First-principles data

PET-MAD-S 1.6+D3(BJ) (machine-learned potential) gives Zn2CdTe3 [Cmc21] a formation energy per atom of -0.55 eV atom⁻¹. DD-r2SCANH predicts that WAlO4 [C2/m] (+0.5% (010) biaxial strain) has a calculated energy band gap of 2.84 eV. DFT-PBEsol gives TaNi3Al2 [P4/mmm] (fixed TaIr3Al2 cell) an electron-phonon resistivity at 300 K of 26.4 micro-ohm cm. DFT-r2SCAN gives K2TeCl4I2 [I4/mmm] (under 4.5 GPa) a unit cell dimension a of 6.956 Å, a c of 10.67 Å, a D_calc of 3.869 g/cc, a mean NN distance of 2.802 Å and an average nearest-neighbor distance at the 12-coordinate K site of 3.580 Å.